Calculated properties

Crystal  Symmetry  Case  Functional  Remark  Result
W3MoS4Se4  Pm  +1.5% uniaxial strain along [010], other dimensions held  DFT (LDA)  -  hole effective mass (harmonic mean over directions) 0.759 m0
MgO4Zn3  Cm  (100) in-plane biaxial strain of -4.5%  DFT (PBE)  -  hole effective mass (harmonic mean over directions) 0.726 m0; average in-plane stress (tensile positive) -10.26 GPa
C4Si3Ti  P3m1  -  DFT (PBEsol)  -  hole effective mass (harmonic mean over directions) 0.619 m0
AlGaIn2S6  P-6m2  pressure: 1 GPa  DFT (PBEsol)  doubtful  hole effective mass (harmonic mean over directions) 0.792 m0